{"compound": "α-cristobalite SiO2(101) with a single-silanol density of 4.9 nm⁻²", "system": "band of the Si-O stretch of OH bonded to Al and Si (one mode per cell) at the reacting site after the step O-SiMe3* + AlMe2(OiPr) → O-AlMe(OiPr)* + SiMe4 (earlier: SiMe3(NMe2) binds at O-H and loses NMe2 as HNMe2), 1.6 nm² cell", "method": "rev-vdW-DF2", "remark": "the product may have lower forms", "mean bond distance of the stretching bonds [Å]": 1.703}